Computed values

- fluorine interstitial (F_i) in low-density amorphous InGaZnO$_4$, density 4.75 g/cc, at a site where it rests at charge -1 as a fluoride ion, with F bonded to Zn at 2.00 Å, Zn at 2.07 Å, Fermi level at the conduction band minimum, against ½F2: r2SCAN meta-GGA (remark: a learned potential made the glass; not checked against measurements; one site in one model) formation energy of the defect in the -1 charge state -3.34 eV
- amorphous In-Ga-Zn-O (In:Ga:Zn = 1:1:2), O atom (bonded to 2 In and 1 Zn at 1.95 to 2.14 Å), defect-free, quenched sample 3: HSE06 on r2SCAN geometries (remark: such values missed their lab check; a learned potential made the glass) C_Q (e²qQ/h) of ¹⁷O 4.18 MHz
- Σ9 [1$\bar{1}$0] ATGB with (111) and ($\bar{1}$$\bar{1}$5) boundary planes in Cu (fcc): r2SCAN meta-GGA (remark: a lower structure may exist; may depend on the cell's size) largest cavity radius, center to nearest nucleus 1.91 Å
- CCHCHCH(C)O on Ir(211): rev-vdW-DF2 (remark: this method missed its lab check) ΔE$_f$ (vs. CH$_4$(g), H$_2$O(g), H$_2$(g)) 4.83 eV
- methylated amorphous SiO$_2$ with 2.8 Si-CH$_3$/nm² and 1.4 OH/nm² (model of SiOCH), tricarbonyl(1,3-cyclohexadiene)ruthenium adsorbed, 1.45 nm² cell: HSE06-D3(BJ)//r2SCAN+rVV10 (remark: not checked against measurements; one patch of a glass that a learned potential made; the slab may have a lower form) molecular E$_{ads}$, negative for exothermic adsorption -0.74 eV
- SiH$_3$-covered Si-terminated C54-TiSi$_2$(111), 1.36 nm² cell: rev-vdW-DF2 (remark: the surface itself rearranges; at best metastable in rev-vdW-DF2) electron work function at a surface coverage of 8.8 nm⁻² 4.68 eV, layer-averaged Bader charge of the adsorbates at a surface density of 8.8 nm⁻² -0.17 e
- monoclinic hafnium dioxide in #14, interstitial hafnium, charge +4, atom: O with 4 Hf at 1.97 to 2.26 Å, 2.0 Å from the defect: r2SCAN ΔSCF (remark: such values missed their lab check) O 1s core-level shift relative to the same site in the perfect crystal 1.85 eV, O 1s core-level binding energy shift relative to the average over O sites in the perfect crystal 1.61 eV, initial-state contribution to the O 1s core-level shift relative to the same site in the perfect crystal 1.89 eV, screening contribution to the O 1s binding-energy shift with respect to the corresponding site in the pristine crystal -0.04 eV
- CaZn$_2$ in #74, r2SCAN structure, axes a < b < c: LAK + Boltzmann transport with a constant mean free path (remark: not checked against measurements) transverse orbital magnetoresistance ratio averaged over three axes for field times mean free path of 100 T nm 2.7 %, transverse orbital magnetoresistance ratio averaged over three axes for field times mean free path of 1000 T nm 55 %, longitudinal orbital MR ratio [ρ(B) − ρ(0)]/ρ(0) at Bℓ = 100 T nm, three-axis mean 1.7 %, longitudinal orbital MR ratio [ρ(B) − ρ(0)]/ρ(0) at Bℓ = 1000 T nm, three-axis mean 24 %
- one germanium atom incorporated on the zirconium sublattice of ZrSi$_2$ at 1.1 Å below the silicon-terminated (021) face, axes c < a < b, Ge relaxes off the site: BEEF-vdW on rescaled rev-vdW-DF2 geometries (remark: the same calculation in rev-vdW-DF2 missed its lab check on pure metals; metastable, as a structure with a displaced host atom lies lower; reference state: metastable, as a structure with a displaced host atom lies lower) impurity segregation energy, E(this site) − E(same site type 4.6 Å deep) -1.23 eV
- the aqueous cleavage of the Si-N bond of Si(NHSiH3)2(OH)-NHSiH3 (a cluster model of silicon nitride) by HF with H3PO4, 3 further explicit waters, etchant at 1 mol/L, its parts already together, associative path: ωB97M-V/C-PCM//B3LYP-D4 (remark: this method missed its lab check; another path, with a much lower barrier, may be taken instead; ωB97M-V's Si-N barriers are far below those from measured etch rates) ΔG‡ at 25 °C (maximum rise in G from the reactants or any prior on- or off-path minimum) 78.8 kJ/mol, per-bond log10 TST rate (rate in s⁻¹) for 1 M preassociated etchant at T = 25 °C -1.0
- Si(001)-(2×1):H surface (termination intact outside the sites involved), band of the Si-Si stretch of SiH3 bonded to Si (mixed with the motion of the slab's own bonds; one mode per cell) at the reacting site after the step Si2H6(g) → SiH3* + SiH3* (at the two atoms of one dimer (bare Si and bare Ge)), 2.4 nm² cell: r2SCAN+rVV10 (remark: the product may have lower forms) harmonic frequency 462 cm-1, harmonic frequency with H replaced by D 454 cm-1
- gaseous GaMe2(AsH3), name: (arsine)dimethylgallium: binary-encounter-Bethe (BEB) theory on Hartree-Fock orbitals with an ωB97M-V threshold (remark: not checked against measurements) ⟨σ$_{ion}$ v⟩ for Maxwellian electrons at kT_e = 2 eV 1.3e-15 m³/s, ⟨σ$_{ion}$ v⟩ for Maxwellian electrons at kT_e = 3 eV 6.2e-15 m³/s, ⟨σ$_{ion}$ v⟩ for Maxwellian electrons at kT_e = 5 eV 2.8e-14 m³/s, ⟨σ$_{ion}$ v⟩ for Maxwellian electrons at kT_e = 10 eV 1.2e-13 m³/s
- MoPt2 in Immm, r2SCAN structure, axes a < b < c: r2SCAN + SOC (remark: the lattice has imaginary phonons at 295 K in one or more functionals) Fermi velocity averaged over the Fermi surface 5.87 ×10⁵ m/s
- two-atom system of uncharged Ir and Pb in free space, lowest electronic state found, classical scattering by the repulsive part of the potential, by centre-of-mass energy: scalar-relativistic ωB97M-V (remark: not checked against measurements) momentum-transport cross section for collisions at 100 eV 6.05 Å², momentum-transport cross section for collisions at 300 eV 4.03 Å², momentum-transport cross section for collisions at 1000 eV 2.38 Å², momentum-transport cross section for collisions at 3000 eV 1.38 Å²
- interstitial oxygen in amorphous indium gallium zinc oxide (In:Ga:Zn = 3:1:1), at a site where it rests at charge 0 as a peroxide ion, with O bonded to In at 2.26 Å, In at 2.29 Å, In at 2.31 Å, and O bonded to In at 2.27 Å, In at 2.28 Å: HSE06 (relaxed in HSE06) (remark: a learned potential made the glass; not checked against measurements, and a related check on crystals missed; one site in one model) (0/1-) thermodynamic transition level below the conduction band edge 0.02 eV, (1-/2-) thermodynamic transition level below the conduction band edge 0.38 eV, (0/2-) thermodynamic transition level above the valence band edge 1.86 eV, acceptor ionization energy (0/1-) 2.05 eV, (1-/2-) thermodynamic transition level above the valence band edge 1.68 eV
- GaAl$_7$N$_8$ in #8, antimony-for-gallium substitution, an ordered alloy: r2SCAN with HSE06 band edges upper limit of the stable charge-state range 2 e
- freestanding (100)-oriented tetragonal ZrO$_2$ (P42/nmc) thin film with a thickness of 8 cation layers, indexed on a 3.6 × 3.6 × 5.2 Å cell, bare: one-shot HSE06 on r2SCAN+rVV10 orbitals and geometries (remark: not checked against measurements; the film left that phase as it relaxed, and what it became depends on the search; the k-mesh can miss a band edge) ionisation energy I (mean of top and bottom faces) 6.75 eV, mean of the top- and bottom-surface EAs 1.55 eV, computed band gap (counting any surface states) 5.2 eV
- MoOCl4 adsorbed on amorphous Al2O3 with 7.2 OH per nm², coverage 0.90 per nm², intact: r2SCAN+rVV10 (remark: one small patch, and a learned potential made the glass; the surface is metastable, as it has a lower form) minimum Mo-O distance between adsorbate Mo and surface O 2.22 Å, min. d(H···Cl), H-bond with surface O-H as the donor 2.29 Å, largest change in Mo-Cl bond length on adsorption 0.080 Å, largest change in Mo-O bond length on adsorption 0.010 Å
- gas-phase dissociative ionization e⁻ + SnCl3(OPh) → SnCl2(OPh)⁺ (rearranged) + Cl + 2 e⁻: PBE0-D3(BJ)//ωB97X-D3(BJ) (remark: not checked against measurements) E$_{th}$ (thermochemical, 0 K) 10.80 eV
- bare Co(0001), ordered monolayer of the thiol C2H6S (R-SH → RS* + ½ H2, R = ethyl), 4.76 molecules per nm², 1 per cell: BEEF-vdW on rev-vdW-DF2 geometries (remark: not checked against measurements) ΔE$_{rxn}$ per molecule (vs uncoated surface + gas, negative if favourable) -1.27 eV, work function Φ of the uncoated substrate 5.14 eV
- boron-doped wurtzite AlN, 25% of cation sites, column-ordered along the c direction, stress-free, Al36B12N48 cell: DFT (PBEsol) ε$_⊥$^S (static, E ⊥ c) 9.16, ε$_{zz}$ (static, z ∥ c) at constant strain 10.38
- bare Ru(0001), band of the antisymmetric C-H stretch of CH3 bonded to C (2 modes per cell) at the reacting site before the step Et* + H* → C2H6 (earlier: C2H6 dissociates at a bond to H), 1.0 nm² cell: DFT (PBEsol) (remark: such values missed their lab check in r2SCAN+rVV10) intensity-weighted mean harmonic frequency 3017 cm-1
- trivalent Si center back-bonded to two Si atoms and one O atom near the interface of Si(001)/SiO$_2$/HfO$_2$, 0.5 Å into the Si from interface 4, the lower (001) face of Si against SiO2, total charge 0, reaction: among the atoms of Si-H + HF, a step that breaks Si-H, O-H and Hf-F and forms Si-F, Hf-H and H-H: r2SCAN+rVV10 (remark: one path at one site in one model; a more direct path may be much lower; not checked against measurements) reverse barrier 2.62 eV
- Au substituted at the W position in non-crystalline WN, mean over sites: PBEsol on r2SCAN geometries (remark: not checked against measurements; a learned potential made the glass; only 2 sites gave a value; sites were chosen for an easy hop of the host's atom) migration energy for exchange with a neighbouring W vacancy 0.41 eV